First-principles data

CCSD(T) with a fixed core hole on r²SCAN+rVV10 geometries gives a C atom (bonded to H, O and C) of gaseous acetaldehyde (MeCHO) (isolated molecule) a ΔE_B(C 1s) relative to C bound to 4 H in CH4(g) of 3.23 eV.
HSE06 ΔSCF on r²SCAN+rVV10 geometries gives a Si atom (in F3Si; bonded to 3 F, and to O of the surface) of reacted SiF4 (split into F3Si (on Hf and O) and F (on Hf)) on bare monoclinic HfO2(001) (coverage 0.95 per nm²) (remark: not checked against measurements; the surface is metastable, as it has a lower form; other products may be lower) a ΔE_B(Si 2p3/2) relative to Si bound to 4 F in SiF4(g) of -1.52 eV.
RPBE//r²SCAN+rVV10 gives the etch step (*O)2SiF2 + NF3(g) → (*O)SiF3 + *ONF2 (NF3 breaking the Si-O back bond) on a-SiO2 with 4.1 F atoms/nm² (at the Si that starts bonded to F at 1.56, F at 1.58, O at 1.60 and O at 1.61 Å, whose 1.61 Å bond breaks, 1.45 nm² cell) (remark: r2SCAN+rVV10 missed its lab check on barriers; a lower path may exist; one patch of a glass that a learned potential made; one site of one small amorphous model; the surface is metastable, as it has a lower form) an activation energy from the adsorbed state of 1.90 eV, an E(TS) − E(separated reactants) of 2.17 eV, a reverse activation barrier of 1.96 eV and an overall E_a (max. rise from any state to a later state) of 2.17 eV.
transition-state theory on PBEsol gives a single tungsten atom on the (110) face of rhodium (remark: the same calculation in r2SCAN+rVV10 missed its lab check on barriers; the adatom is metastable, as it's lower once it enters or rearranges the surface) a per-path rate constant for hopping in the direction with the second-lowest barrier at 25 °C of 2.4e-29 s⁻¹, a per-path rate constant for hopping in the direction with the second-lowest barrier at 100 °C of 3.9e-21 s⁻¹, a per-path rate constant for hopping in the direction with the second-lowest barrier at 250 °C of 8.6e-12 s⁻¹ and a per-path rate constant for hopping in the direction with the second-lowest barrier at 400 °C of 1.3e-06 s⁻¹.